Simulation summary

Crystal & Case & Theory & Remark & Result \\
\hline
free-standing (-111) slab of monoclinic (P21/c) ZrO₂ with 6 cation layers & bare, Y_Zr and H_i co-doping, 1 and 1 per 44 Å² cell, dopants in the subsurface cation layer & r2SCAN+rVV10 & not checked against measurements & Y incorporation energy (sources: bixbyite Y₂O₃ and H₂O, sink: monoclinic ZrO₂) -0.006 eV per Y; dopant-induced shift in the vacuum-level step ΔE_vac (dopant side minus far side) 0.08 eV \\
unsupported (001) nanosheet comprising 6 cationic layers of orthorhombic Pca21-Hf₀.₅Zr₀.₅O₂ & polar axis c, Hf and Zr in alternate planes, 1×2 cell, with 2 × (OH⁻ added on the positive face and H⁺ added on the negative face), doped with 1 Y for Hf and 1 interstitial H per 53 Å² cell, dopants in the middle layers & LDA on r2SCAN+rVV10 geometries & not checked against measurements & Y incorporation energy (sources: bixbyite Y₂O₃ and H₂O, sink: monoclinic HfO₂) -0.415 eV per Y \\